crystal, space group, case, theory, remark, result
monoclinic HfO2, P21/c, "Sc on Hf's site next to Sc on Hf's site, charge -1, spin 1/2, about C1 symmetry, nucleus: Sc with 7 O at 2.06 to 2.33 Å, part of the defect, 2.17 Å from the atom with the most spin", DD-PBE0 on HSE06 geometries, this charge is never the stable one, net spin on the atom (in its Voronoi cell) -0.009 electrons
HfZrO4, Pc, "Al on Hf's site next to Al on Hf's site, polar orthorhombic phase, Hf and Zr in alternate (001) planes, charge -1, spin 1/2, about C1 symmetry, nucleus: Hf with 7 O at 2.05 to 2.31 Å, 3.61 Å from the atom with the most spin", DD-PBE0 on HSE06 geometries, this charge is never the stable one, net spin on the atom (in its Voronoi cell) 0.001 electrons
hexagonal La2O3, P-3m1, "Hf on La's site next to a vacancy of O, charge 0, spin 1/2, on the O site with 4 La at a mean 2.39 Å, about Cs symmetry, nucleus: La with 7 O at 2.37 to 2.88 Å, 3.75 Å from the atom with the most spin, mean of 2 alike", DFT-HSE06, this charge is never the stable one, net spin on the atom (in its Voronoi cell) 0.038 electrons; net p spin on the atom (in its PAW sphere) 0.001 electrons; net d spin on the atom (in its PAW sphere) 0.016 electrons; net f spin on the atom (in its PAW sphere) 0.005 electrons
4H-SiC, P63mc, "B on C's site next to Ge on Si's site, 4H polytype, charge +1, spin 1, on the hexagonal site of Si and the quasi-cubic site of C, about C1 symmetry, nucleus: Si with 3 C at 1.88 to 1.89 Å and 1 B at 1.93 Å, 1.93 Å from the atom with the most spin", DFT-HSE06, the ground state is unsure, net spin on the atom (in its Voronoi cell) 0.002 electrons; net s spin on the atom (in its PAW sphere) -0.004 electrons; net p spin on the atom (in its PAW sphere) -0.009 electrons; net d spin on the atom (in its PAW sphere) 0.010 electrons
β-silicon nitride, P6₃/m, "Ti–B complex (Ti_Si–B_Si), charge 0, spin 1/2, about Cs symmetry, nucleus: Si with 4 N at 1.70 to 1.78 Å, 1.78 Å from the atom with the most spin", r²SCAN on HSE06 geometries, -, net spin on the atom (in its Voronoi cell) 0.002 electrons
α-quartz silica, P3₂21, "Bi substituting for Si (Bi_Si), charge 0, spin 1/2, about C1 symmetry, nucleus: Si with 4 O at 1.60 to 1.62 Å, 4.27 Å from the atom with the most spin", DD-PBE0 on HSE06 geometries, -, net spin on the atom (in its Voronoi cell) 0.004 electrons
sapphire (alumina), -, "Hg substituting for Al (Hg_Al), charge +2, spin 1/2, about C1 symmetry, nucleus: Hg with 6 O at 2.00 to 2.18 Å, part of the defect, 2.18 Å from the atom with the most spin", DFT-HSE06, -, net spin on the atom (in its Voronoi cell) 0.167 electrons; net s spin on the atom (in its PAW sphere) -0.018 electrons; net p spin on the atom (in its PAW sphere) -0.023 electrons; net d spin on the atom (in its PAW sphere) 0.195 electrons
cubic diamond (carbon), -, "Pd on a lattice site (Pd_C), charge +1, spin 1/2, about C3v symmetry, nucleus: C with 4 C at 1.52 to 1.55 Å, 5.44 Å from the atom with the most spin, mean of 3 alike", r²SCAN on HSE06 geometries, -, net spin on the atom (in its Voronoi cell) 0.008 electrons